{"compound": "germanium-doped ZrO₂ in the polar Pca2_1 phase, Ge on 6.25% of cation sites", "system": "film orientation (111), biaxial strain +1%, one Zr₃₀Ge₂O₆₄ SQS, switching path: uniform, via tetragonal", "method": "DFT (r2SCAN)", "remark": "the same calculation in r2SCAN+rVV10 missed its lab check; real films switch at far lower fields", "homogeneous-switching coercive field from the path's steepest slope, forward [MV/cm]": 7.9, "Ec,int from the path's maximum slope, backward direction [MV/cm]": 5.7}
{"compound": "wurtzite GaN with Y on 16.7% of the cation sites", "system": "(0001) film at +1% biaxial strain, one quasi-random Ga40Y8N48 cell, uniform polarization reversal through the layered hexagonal structure", "method": "DFT (r2SCAN)", "remark": "the same calculation in r2SCAN+rVV10 missed its lab check; real films switch at far lower fields", "homogeneous-switching coercive field from the path's steepest slope, forward [MV/cm]": 33.9, "Ec,int from the path's maximum slope, backward direction [MV/cm]": 34.0}
{"compound": "Y,Ti-codoped polar orthorhombic (Pca2_1) Hf₀.₅Zr₀.₅O₂ with Y on 12.5% and Ti on 6.25% of the cation sites and compensating vacancies on 3.12% of the O sites", "system": "zero stress, single Hf₁₃Zr₁₃Y₄Ti₂O₆₂ SQS, homogeneous polarization switching via Pbcm, O ions crossing the cation planes", "method": "DFT (LDA)", "remark": "the same calculation in r2SCAN+rVV10 missed its lab check; real films switch at far lower fields", "homogeneous-switching coercive field from the path's steepest slope, forward [MV/cm]": 17.3, "Ec,int from the path's maximum slope, backward direction [MV/cm]": 22.8}
{"compound": "wurtzite AlN:O with 12.5% anion-site substitution and 4.17% of cation sites vacant for charge compensation", "system": "no applied stress, Al₄₆N₄₂O₆ supercell, polarization reversed uniformly by way of the layered hexagonal phase", "method": "DFT (LDA)", "remark": "the same calculation in r2SCAN+rVV10 missed its lab check; real films switch at far lower fields", "homogeneous-switching coercive field from the path's steepest slope, forward [MV/cm]": 25.6, "Ec,int from the path's maximum slope, backward direction [MV/cm]": 25.5}
{"compound": "wurtzite ZnO", "system": "(0001) film at +1% biaxial strain, uniform polarization reversal through the layered hexagonal structure", "method": "DFT-PBEsol", "remark": "the same calculation in r2SCAN+rVV10 missed its lab check; real films switch at far lower fields", "homogeneous-switching coercive field from the path's steepest slope, forward [MV/cm]": 23.4, "Ec,int from the path's maximum slope, backward direction [MV/cm]": 23.4}
{"compound": "polar orthorhombic (Pca21) HfO2 with Mg on 3.12% of the cation sites and compensating vacancies on 1.56% of the O sites", "system": "(111) film at -1% biaxial strain, one quasi-random Hf31MgO63 cell, uniform polarization reversal through the tetragonal structure", "method": "r²SCAN+rVV10", "remark": "this method missed its lab check; real films switch at far lower fields", "homogeneous-switching coercive field from the path's steepest slope, forward [MV/cm]": 16.3, "Ec,int from the path's maximum slope, backward direction [MV/cm]": 14.5}
{"compound": "w-AlN:In with In at 16.7% of cation sites", "system": "ε = -2% (biaxial), (0001) film, Al₄₀In₈N₄₈ SQS supercell, collective wurtzite-to-wurtzite inversion via the layered-hexagonal geometry", "method": "DFT (LDA)", "remark": "the same calculation in r2SCAN+rVV10 missed its lab check; real films switch at far lower fields", "homogeneous-switching coercive field from the path's steepest slope, forward [MV/cm]": 51.5, "Ec,int from the path's maximum slope, backward direction [MV/cm]": 51.4}
{"compound": "wurtzite Al0.75Sc0.25N with Y on 16.7% of the cation sites", "system": "(0001) film at +2% biaxial strain, one quasi-random Al28Sc12Y8N48 cell, uniform polarization reversal through the layered hexagonal structure", "method": "DFT (r2SCAN)", "remark": "the same calculation in r2SCAN+rVV10 missed its lab check; real films switch at far lower fields", "homogeneous-switching coercive field from the path's steepest slope, forward [MV/cm]": 16.1, "Ec,int from the path's maximum slope, backward direction [MV/cm]": 16.6}
{"compound": "w-GaN:Sc with Sc at 50% of cation sites", "system": "ε = +3% (biaxial), (0001) film, Ga₂₄Sc₂₄N₄₈ SQS supercell, collective wurtzite-to-wurtzite inversion via the layered-hexagonal geometry", "method": "DFT (LDA)", "remark": "the same calculation in r2SCAN+rVV10 missed its lab check; real films switch at far lower fields", "homogeneous-switching coercive field from the path's steepest slope, forward [MV/cm]": 6.4, "Ec,int from the path's maximum slope, backward direction [MV/cm]": 6.2}
{"compound": "w-AlN:B with B at 4.17% of cation sites", "system": "ε = -3% (biaxial), (0001) film, Al₄₆B₂N₄₈ SQS supercell, collective wurtzite-to-wurtzite inversion via the layered-hexagonal geometry", "method": "DFT-PBEsol", "remark": "the same calculation in r2SCAN+rVV10 missed its lab check; real films switch at far lower fields", "homogeneous-switching coercive field from the path's steepest slope, forward [MV/cm]": 50.3, "Ec,int from the path's maximum slope, backward direction [MV/cm]": 50.2}
{"compound": "Zn/Si co-substituted wurtzite AlN with cation-site fractions of 8.33% Zn and 8.33% Si", "system": "ε = +2% (biaxial), (0001) film, Al₄₀Zn₄Si₄N₄₈ SQS supercell, collective wurtzite-to-wurtzite inversion via the layered-hexagonal geometry", "method": "DFT (LDA)", "remark": "the same calculation in r2SCAN+rVV10 missed its lab check; real films switch at far lower fields", "homogeneous-switching coercive field from the path's steepest slope, forward [MV/cm]": 28.2, "Ec,int from the path's maximum slope, backward direction [MV/cm]": 28.8}
{"compound": "tellurium-doped HfO₂ in the polar Pca2_1 phase, Te on 3.12% of cation sites", "system": "zero stress, single Hf₃₁TeO₆₄ SQS, homogeneous polarization switching via Pbcm, O ions crossing the cation planes", "method": "DFT (LDA)", "remark": "the same calculation in r2SCAN+rVV10 missed its lab check; real films switch at far lower fields", "homogeneous-switching coercive field from the path's steepest slope, forward [MV/cm]": 19.1, "Ec,int from the path's maximum slope, backward direction [MV/cm]": 18.3}
{"compound": "gadolinium-doped ZrO₂ in the polar Pca2_1 phase, Gd on 6.25% of cation sites with compensating V_O on 1.56% of O sites", "system": "zero stress, single Zr₃₀Gd₂O₆₃ SQS, homogeneous polarization switching via Pbcm, O ions crossing the cation planes", "method": "r²SCAN+rVV10", "remark": "this method missed its lab check; real films switch at far lower fields", "homogeneous-switching coercive field from the path's steepest slope, forward [MV/cm]": 15.1, "Ec,int from the path's maximum slope, backward direction [MV/cm]": 13.8}
{"compound": "o-HfO₂ (Pca2₁, polar)", "system": "biaxial strain +2% in the (001) film plane, domain-wall-free switching through Pbcm with oxygen anions penetrating the cation planes", "method": "DFT (r2SCAN)", "remark": "the same calculation in r2SCAN+rVV10 missed its lab check; real films switch at far lower fields", "homogeneous-switching coercive field from the path's steepest slope, forward [MV/cm]": 18.0, "Ec,int from the path's maximum slope, backward direction [MV/cm]": 17.9}
{"compound": "scandium-doped ZrO₂ in the polar Pca2_1 phase, Sc on 6.25% of cation sites with compensating V_O on 1.56% of O sites", "system": "film orientation (111), biaxial strain -2%, one Zr₃₀Sc₂O₆₃ SQS, switching path: uniform, via tetragonal", "method": "DFT-PBEsol", "remark": "the same calculation in r2SCAN+rVV10 missed its lab check; probably an upper bound; real films switch at far lower fields", "homogeneous-switching coercive field from the path's steepest slope, forward [MV/cm]": 7.4, "Ec,int from the path's maximum slope, backward direction [MV/cm]": 7.2}
{"compound": "gadolinium-doped Hf₀.₅Zr₀.₅O₂ in the polar Pca2_1 phase, Gd on 6.25% of cation sites with compensating V_O on 1.56% of O sites", "system": "biaxially strained (+1%) (111) film, single Hf₁₅Zr₁₅Gd₂O₆₃ SQS, coherent polarization reversal, O-crossing path through Pbcm (cation planes traversed)", "method": "DFT (LDA)", "remark": "the same calculation in r2SCAN+rVV10 missed its lab check; real films switch at far lower fields", "homogeneous-switching coercive field from the path's steepest slope, forward [MV/cm]": 19.0, "Ec,int from the path's maximum slope, backward direction [MV/cm]": 17.9}
{"compound": "wurtzite GaN with In on 33.3% of the cation sites", "system": "(0001) film at -2% biaxial strain, one quasi-random Ga32In16N48 cell, uniform polarization reversal through the layered hexagonal structure", "method": "DFT (r2SCAN)", "remark": "the same calculation in r2SCAN+rVV10 missed its lab check; real films switch at far lower fields", "homogeneous-switching coercive field from the path's steepest slope, forward [MV/cm]": 49.1, "Ec,int from the path's maximum slope, backward direction [MV/cm]": 49.7}
{"compound": "polar orthorhombic (Pca21) Hf0.5Zr0.5O2 with Sc on 6.25% of the cation sites and compensating vacancies on 1.56% of the O sites", "system": "(111) film at +1% biaxial strain, one quasi-random Hf15Zr15Sc2O63 cell, uniform polarization reversal through the tetragonal structure", "method": "DFT (LDA)", "remark": "the same calculation in r2SCAN+rVV10 missed its lab check; real films switch at far lower fields", "homogeneous-switching coercive field from the path's steepest slope, forward [MV/cm]": 10.4, "Ec,int from the path's maximum slope, backward direction [MV/cm]": 10.2}
{"compound": "P6_3mc GaN", "system": "(0001) thin film, in-plane biaxial strain -2%, homogeneous ferroelectric switching along the path through the planar h-BN-like configuration", "method": "DFT-PBEsol", "remark": "the same calculation in r2SCAN+rVV10 missed its lab check; real films switch at far lower fields", "homogeneous-switching coercive field from the path's steepest slope, forward [MV/cm]": 52.3, "Ec,int from the path's maximum slope, backward direction [MV/cm]": 52.4}
{"compound": "titanium-doped HfO₂ in the polar Pca2_1 phase, Ti on 3.12% of cation sites", "system": "σ = 0, one Hf₃₁TiO₆₄ SQS supercell, coherent polarization reversal with polar/spacer layer exchange", "method": "r²SCAN+rVV10", "remark": "this method missed its lab check; real films switch at far lower fields", "homogeneous-switching coercive field from the path's steepest slope, forward [MV/cm]": 15.6, "Ec,int from the path's maximum slope, backward direction [MV/cm]": 15.6}
{"compound": "polar orthorhombic ZrO₂ with both Sn substitution (6.25% of cation sites) and uncompensated O-site vacancies (1.56% of O sites)", "system": "fully relaxed, one Zr₃₀Sn₂O₆₃ SQS, uniform switching through the tetragonal P4_2/nmc structure", "method": "DFT (LDA)", "remark": "the same calculation in r2SCAN+rVV10 missed its lab check; real films switch at far lower fields", "homogeneous-switching coercive field from the path's steepest slope, forward [MV/cm]": 8.1, "Ec,int from the path's maximum slope, backward direction [MV/cm]": 6.0}
{"compound": "polar orthorhombic (Pca21) HfO2 with Al on 6.25% of the cation sites and compensating vacancies on 1.56% of the O sites", "system": "(001) film at -3% biaxial strain, one quasi-random Hf30Al2O63 cell, uniform polarization reversal with the polar and spacer layers swapping roles", "method": "DFT (LDA)", "remark": "the same calculation in r2SCAN+rVV10 missed its lab check; real films switch at far lower fields", "homogeneous-switching coercive field from the path's steepest slope, forward [MV/cm]": 11.9, "Ec,int from the path's maximum slope, backward direction [MV/cm]": 9.5}
{"compound": "Hf₀.₅Zr₀.₅O₂:(Ga,Ta) in the polar Pca2₁ phase, on 3.12% and 3.12% of cation sites respectively", "system": "σ = 0, one Hf₁₅Zr₁₅GaTaO₆₄ SQS supercell, coherent polarization reversal with polar/spacer layer exchange", "method": "DFT (LDA)", "remark": "the same calculation in r2SCAN+rVV10 missed its lab check; another path to the same state is lower; real films switch at far lower fields", "homogeneous-switching coercive field from the path's steepest slope, forward [MV/cm]": 18.5, "Ec,int from the path's maximum slope, backward direction [MV/cm]": 18.7}
{"compound": "titanium-doped HfO₂ in the polar Pca2_1 phase, Ti on 9.38% of cation sites", "system": "zero stress, single Hf₂₉Ti₃O₆₄ SQS, homogeneous polarization switching via Pbcm, O ions crossing the cation planes", "method": "DFT-PBEsol", "remark": "the same calculation in r2SCAN+rVV10 missed its lab check; real films switch at far lower fields", "homogeneous-switching coercive field from the path's steepest slope, forward [MV/cm]": 16.3, "Ec,int from the path's maximum slope, backward direction [MV/cm]": 16.3}